DFT results

Calculations on CdSc2Si2 [P4/mbm] with r2SCAN yield an energy of formation of -0.67 eV/atom. Calculations on V3TaZn6O16 [Cm] with PBEsol yield a hole mass (harmonic mean over directions) of 1.644 m_e, a shear modulus (Hill average) of 44.45 GPa, a Young's modulus (Hill average) of 118.9 GPa, a highest zone-centre vibration of the computed cell of 872.7 cm⁻¹, an energy of mixing from Zn3V2O8 and Zn3Ta2O8 in the Cmce structure of -0.477 meV/atom and a Poisson's ratio (Hill average) of 0.337. Calculations on AlHfSe [P4/nmm] with optB88-vdW yield a density of states within about 0.2 eV of the Fermi level of 0.464 states/eV per atom. With HSE06, we obtain for half-Heusler HfPtGe [F-43m] (+1.2% uniaxial strain along [001]) a lowest optical phonon at the zone centre (negative if imaginary) of 171.0 cm⁻¹.